First-principles data

B3LYP-D4/C-PCM predicts that the second transition state in the aqueous cleavage of the Si-N bond of Si(CH3)(OH)2-NHSiH3 (a cluster model of SiCN) by acid hydrolysis with H3O⁺ (3 further explicit waters, etchant at 1 mol/L, associative path; at this point: Si-N breaks and H transfer) has a Si-N bond distance (bond to the leaving group) of 2.111 angstrom and a magnitude of the imaginary wavenumber of 443 cm-1.
B3LYP-D4/C-PCM predicts that the second intermediate in the aqueous cleavage of the Si-N bond of Si(OSiH3)3-NHSiH3 (a cluster model of silicon oxynitride) by HF (3 further explicit waters, etchant at 1 mol/L, associative path; at this point: adduct) has a Si-N bond distance (bond to the leaving group) of 1.951 angstrom, a length of the new Si-F bond of 1.725 angstrom and an angle between the newly formed bond and the leaving-group bond of 178 °.
B3LYP-D4/C-PCM predicts that the fifth transition state in the aqueous cleavage of the Si-N bond of Si(NH2)2F-NHSiH3 (a cluster model of silicon nitride) by water (3 further explicit waters, in pure water, associative path; at this point: Si-N breaks) (remark: the vibrations don't confirm a saddle) has a Si-N bond distance (bond to the leaving group) of 2.582 angstrom and a magnitude of the imaginary wavenumber of 12 cm-1.
B3LYP-D4/C-PCM predicts that the second transition state for Si–N bond breaking in SiCN wet etching by aqueous HF with H3O⁺ (cluster model Si(NH2)3-N(CH3)2) (3 further explicit waters, etchant at 1 mol/L, its parts already together, associative path; at this point: Si-N breaks) has a Si-N bond distance (bond to the leaving group) of 3.066 angstrom and a magnitude of the imaginary wavenumber of 35 cm-1.
B3LYP-D4/C-PCM predicts that the third transition state in the aqueous cleavage of the Si-N bond of Si(NH2)2F-NHSiH3 (a cluster model of silicon nitride) by acid hydrolysis with H3O⁺ (6 further explicit waters, etchant at 1 mol/L, associative path; at this point: 2 H transfers) has a Si-N bond distance (bond to the leaving group) of 1.721 angstrom and a magnitude of the imaginary wavenumber of 882 cm-1.
B3LYP-D4/C-PCM predicts that the third intermediate in the aqueous cleavage of the Si-N bond of Si(NH2)2F-NHSiH3 (a cluster model of silicon nitride) by H3PO4 (6 further explicit waters, etchant at 1 mol/L, associative path; at this point: adduct) has a Si-N bond distance (bond to the leaving group) of 1.764 angstrom.
B3LYP-D4/C-PCM gives the third transition state in the aqueous cleavage of the Si-N bond of Si(NHSiH3)3-NH2 (a cluster model of silicon nitride) by HF with H3PO4 (3 further explicit waters, etchant at 1 mol/L, its parts already together, associative path; at this point: Si-F forms and 2 H transfers) a Si-N bond distance (bond to the leaving group) of 1.965 angstrom, a magnitude of the imaginary wavenumber of 36 cm-1, a length of the partially formed Si-F bond of 2.585 angstrom and a ∠(incoming group···central atom–leaving group) of 80 °.
B3LYP-D4/C-PCM gives the third transition state in the aqueous cleavage of the Si-N bond of Si(OH)3-NH2 (a cluster model of silicon nitride) by NH2OH (by its O) (3 further explicit waters, etchant at 1 mol/L, associative path; at this point: Si-N breaks) a Si-N bond distance (bond to the leaving group) of 2.604 angstrom and a magnitude of the imaginary wavenumber of 77 cm-1.
B3LYP-D4/C-PCM predicts that the fifth transition state in the aqueous cleavage of the Si-N bond of Si(NH2)F2-NHSiH3 (a cluster model of silicon nitride) by water (helped by H3PO4) (3 further explicit waters, etchant at 1 mol/L, associative path; at this point: Si-O breaks) has a Si-N bond distance (bond to the leaving group) of 1.919 angstrom and a magnitude of the imaginary wavenumber of 66 cm-1.